| Crystal | Space group | Method | Remark | Result |
|---|---|---|---|---|
| TlAuI6 | C2/m, monoclinic | DFT-PBEsol | - | hole effective mass (harmonic mean over directions) 0.841 m_0; Voigt–Reuss–Hill shear modulus 5.79 GPa; Young's modulus E in the Hill approximation 14.83 GPa; Poisson's ratio from the Hill-averaged bulk and shear moduli 0.280; polycrystalline longitudinal sound velocity 1.735 km/s |
| Ca2CdI6 | P-31m, trigonal | DFT (LDA) | - | hole effective mass (harmonic mean over directions) 0.793 m_0 |
| Cs2Cu6S2TeSe | Cm, monoclinic | DFT-PBEsol | - | hole effective mass (harmonic mean over directions) 0.554 m_0; energy relative to the composition-weighted average of CsCu3SSe and CsCu3STe in their P3m1 forms 2.416 meV/atom |
| YTaO4 | I4_1md, tetragonal | vdW-DF-cx | - | hole effective mass (harmonic mean over directions) 2.041 m_0 |
| B3PAsSb | Cm, monoclinic | DFT-PBEsol | - | hole effective mass (harmonic mean over directions) 0.252 m_0; Voigt–Reuss–Hill shear modulus 118.9 GPa; Young's modulus E in the Hill approximation 276.0 GPa; Poisson's ratio from the Hill-averaged bulk and shear moduli 0.160; empirical Vickers hardness estimate 17.96 GPa |
| ordered HfS0.5Se1.5 | P2_1/m, monoclinic | GLLB-SC | - | hole effective mass (harmonic mean over directions) 0.317 m_0 |
| Be2Zn2TeS3 | Cm, monoclinic | DFT-PBEsol | - | hole effective mass (harmonic mean over directions) 0.362 m_0; Voigt–Reuss–Hill shear modulus 40.92 GPa; Young's modulus E in the Hill approximation 104.1 GPa; maximum zone-centre vibrational frequency of the computational cell 580.9 cm⁻¹; energy relative to the composition-weighted average of BeZnTe2 and BeZnS2 in their R3m forms 15.45 meV/atom; Poisson's ratio from the Hill-averaged bulk and shear moduli 0.273 |
| Ba2MgS2I2 | I4/mmm, tetragonal | N12 | - | hole effective mass (harmonic mean over directions) 0.915 m_0; Voigt–Reuss–Hill shear modulus 19.33 GPa; Young's modulus E in the Hill approximation 48.25 GPa; elastic stiffness c11 67.98 GPa; elastic stiffness c12 28.51 GPa; elastic stiffness c13 16.18 GPa |
| Ca2BiF | P4/nmm, tetragonal | SCAN+rVV10 | - | hole effective mass (harmonic mean over directions) 0.328 m_0 |
| Mg3Pb4Se7 | C2/m, monoclinic | DFT-r2SCAN | - | hole effective mass (harmonic mean over directions) 0.350 m_0 |
| ordered Cd0.6Zn0.4Te | Cm, monoclinic | BEEF-vdW | - | hole effective mass (harmonic mean over directions) 0.177 m_0 |
| BaIn2O4 | Fd-3m, cubic | DFT-PBEsol | doubtful | hole effective mass (harmonic mean over directions) 4.736 m_0 |